Calculations on trigonal Pb2GeSSe5 (P3m1, trigonal) with DFT (LDA) yield a volume of 22.8 Å³/atom.